r2SCAN+rVV10 predicts that Ru substituting for Fe in FeSi2 in P4/mmm (1 in 8) has a density of states N(E) averaged over approximately E_F ± 0.4 eV of 0.381 states/eV per atom. GAM predicts that the (110) surface of NbRh in P21/m (9.5 Å film) (remark: doubtful: it includes the strain energy of another functional's geometry) has a surface energy of 2.54 J/m2. HSE06 hybrid DFT predicts that TaRu3 in P63/mmc has a density of states N(E) averaged over approximately E_F ± 0.2 eV of 0.744 states/eV per atom. optPBE-vdW predicts that the (112̄0) RuCo₃ surface in P6̄m2 (film thickness 3.8 Å) has an E_vac − E_F of 4.62 eV. PET-MAD-S 1.6 (machine-learned potential) predicts that In substituting for Ga in Nb2GaC in R-3m (1 in 7) has a ΔE_sub of 0.39 eV. HSE06 hybrid DFT gives the (1 0 0) Mg₂Cd₃S₃Se₂ surface in Imm2 (film thickness 4.2 Å) a theoretical band gap of 3.12 eV. vdW-DF3-opt1 gives the (1 0 1) YHf₂Rh₃ surface in P4/mmm (film thickness 9.2 Å) a density of states N(E) averaged over approximately E_F ± 0.2 eV of 0.780 states/eV per atom. DFT (PBEsol) gives V substituting for Ti in Zr3Ti3NiSb2 in P31m (1 in 9) a density of states N(E) averaged over approximately E_F ± 0.4 eV of 0.990 states/eV per atom. HSE06 hybrid DFT gives the (0001) Fe₆Co surface in R3̄m (film thickness 17.0 Å) a theoretical band gap of 0.00 eV. HSE06 hybrid DFT predicts that Ga substituting for In (next to 4 In and 8 Ti) in Ti5In3 in Cmmm (1 in 12) has a ΔE_sub of -0.32 eV. HSE06 hybrid DFT predicts that an aluminum dopant on a nickel site (AlNi) (12-fold site) in Ti₅Ni₇ in P3̄m1 (sublattice concentration 1/21) (remark: doubtful: it includes the strain energy of another functional's geometry) has a ΔE_sub of -0.94 eV. DFT (PBEsol) gives the (001) surface of CsTiTe2 in C2/c (11.8 Å film) a surface energy of 0.53 J/m2. r2SCAN meta-GGA gives the (1 0 0) Ge₂Si₂C surface in Imm2 (film thickness 5.4 Å) a surface energy of 1.28 J/m2. DFT-LDA gives Sc₆CuAuAl₄ in I4/mmm (remark: doubtful: it includes the strain energy of another functional's geometry) a formation enthalpy of -0.49 eV atom⁻¹. r2SCAN-L predicts that Co₂Al in Cmmm has a density of states N(E) averaged over approximately E_F ± 0.2 eV of 0.649 states/eV per atom, a degree of spin polarisation around E_F of -24.08 % and a largest local spin magnetic moment μ_spin of 1.907 μ_B. DFT (PBEsol) predicts that a ruthenium dopant on a cobalt site (RuCo) (9-fold site) in HfCoAl in P31m (sublattice concentration 1/9) has a density of states N(E) averaged over approximately E_F ± 0.4 eV of 0.697 states/eV per atom. PBEsol+DMFT predicts that a phosphorus dopant on a boron site (PB) in chromium tetraboride (CrB₄) in Immm (sublattice concentration 1/24) has a largest lasting magnetic moment of any d shell in the paramagnetic regime of 0.092 μ_B and a highest instantaneous on-site magnetic moment of the d electrons of 1.802 μ_B. HSE06 hybrid DFT gives CuNiZn₂Si in P2/m (remark: doubtful) a density of states N(E) averaged over approximately E_F ± 0.4 eV of 0.195 states/eV per atom. MACE-MPA-0+D3(BJ) (machine-learned potential) gives a neutral phosphorus antisite on the indium site (PIn) (site 4 of 4) in In₇NP₆ in Imm2 (28-atom cell, μ_i = μ_i(pure element)) a defect formation energy of 1.29 eV. HSE06 hybrid DFT predicts that NbRu₃ in P6₃/mmc has a theoretical band gap of 0.00 eV. Measurements on NbRu3 (phase not stated) find a band gap of 0 eV (a metal, no gap). PET-OMAD-S (machine-learned potential) predicts that neutral hydrogen at an interstitial site (Hᵢ) in Zr₇C₂N₅ in P1̄ (28-atom cell, μ_i = μ_i(pure element)) has a defect formation energy of 1.07 eV. vdW-DF3-opt1 predicts that the (1 1 0) Hf₂NbCN₂ surface in I4mm (film thickness 11.2 Å) (remark: doubtful: it includes the strain energy of another functional's geometry) has a surface energy of 1.83 J/m2. AM05 predicts that TiVGe in I4/mmm has a density of states N(E) averaged over approximately E_F ± 0.4 eV of 0.652 states/eV per atom. r2SCAN meta-GGA predicts that Al₅GaN₂P₃As in Cm has a m_h* (harmonic average over directions) of 0.376 m0 and an excess enthalpy over a mechanical mixture of Cm Ga₆N₂P₃As and Cm Al₆N₂P₃As of 14.62 meV per atom.